DFT results

thermal ALD of Ir on Ir(111) from Ir(C2H4)2(acac), then CH3CH2OH, doses: 10 Pa for 2 s then 100 Pa for 10 s, with 5 s purges, acac: acetylacetonate by a mean-field microkinetic model on r2SCAN+rVV10//rev-vdW-DF2 (worse than guessing on published processes) (remark: this model missed its lab check; the model has no sink for the precursor's carbon, so any that stays limits growth; no growth of Ir, with solid C favoured; that may be false, as this functional puts deposition too far uphill) => net Ir growth per cycle at 200 °C 0.00 atoms/nm², net Ir growth per cycle at 300 °C 0.034 atoms/nm²
Ir(Me-amd)(CO)2/purge/SiH3Cl/purge thermal ALD process for IrSi on IrSi(011) (Si termination, axes b < a < c), doses: 10 Pa for 2 s then 100 Pa for 10 s, with 5 s purges, Me-amd: N,N'-dimethylacetamidinate by a mean-field microkinetic model on r2SCAN+rVV10//rev-vdW-DF2 (worse than guessing on published processes) (remark: this model missed its lab check; growth from the precursor alone may be false; the precursor already loosens a ligand as it lands; the model has no sink for the precursor's carbon, so any that stays limits growth; some by-products' volatility is assumed; no growth of IrSi, with solid SiC favoured; that may be false, as this functional puts deposition too far uphill; not yet steady) => net Ir growth per cycle at 200 °C 0.00 atoms/nm², net Si growth per cycle at 200 °C 0.00 atoms/nm²